Simulation summary

crystal; symmetry; system; theory; result
V2PdTe6; C2/m, No. 12; -; LDA; D(E) averaged from about 0.2 eV below to about 0.2 eV above EF 0.718 states/eV per atom
Au2Mg3; R-3m; -; PBEsol; D(E) averaged from about 0.2 eV below to about 0.2 eV above EF 0.397 states/eV per atom
Pt4SiGe3; Pm, No. 6; +2% biaxial strain parallel to (100); revTPSS; D(E) averaged from about 0.2 eV below to about 0.2 eV above EF 0.292 states/eV per atom
Ti2NbMn3; P4/mmm; -2.25% uniaxial strain along [001]; LDA; "D(E) averaged from about 0.2 eV below to about 0.2 eV above EF 0.829 states/eV per atom; strain energy 7.424 meV/atom; uniaxial stress (+ tensile, − compressive) -8.164 GPa"
AgCu8; I4/mmm; -; r²SCAN; "D(E) averaged from about 0.2 eV below to about 0.2 eV above EF 0.272 states/eV per atom; relative energy E_rel (reference: P-31m structure) -9.67 meV/atom"
Ba2ZnAsBi; Cmc2_1, No. 36; -; PBEsol; D(E) averaged from about 0.2 eV below to about 0.2 eV above EF 0.282 states/eV per atom
Sn2VS5Se; P3m1, No. 156; -; r2SCAN+rVV10; "D(E) averaged from about 0.2 eV below to about 0.2 eV above EF 0.176 states/eV per atom; spin polarisation in the vicinity of the Fermi level 87.94 %; highest spin moment of any atom 1.381 μ_B"
WNb2ZrC4; C2/m, No. 12; -; HSE06; D(E) averaged from about 0.2 eV below to about 0.2 eV above EF 0.310 states/eV per atom
Ti6C; P-31m, No. 162; -; PBEsol; D(E) averaged from about 0.2 eV below to about 0.2 eV above EF 0.946 states/eV per atom
NbHf4N4; I4/m, No. 87; -; HSE06; "D(E) averaged from about 0.2 eV below to about 0.2 eV above EF 0.240 states/eV per atom; isotropic shear modulus μ (Hill approximation) 162.8 GPa; Young's modulus (Voigt–Reuss–Hill average) 403.8 GPa; elastic stiffness constant C11 501.1 GPa; elastic stiffness constant C12 175.1 GPa; elastic stiffness constant C13 118.1 GPa"
Pt4CoFe3; C2/m, No. 12; -; PBEsol; "D(E) averaged from about 0.2 eV below to about 0.2 eV above EF 0.716 states/eV per atom; spin polarisation in the vicinity of the Fermi level -42.25 %; highest spin moment of any atom 2.906 μ_B"
Sc4PAsBi2; P2/m, No. 10; -; HSE06; D(E) averaged from about 0.2 eV below to about 0.2 eV above EF 0.159 states/eV per atom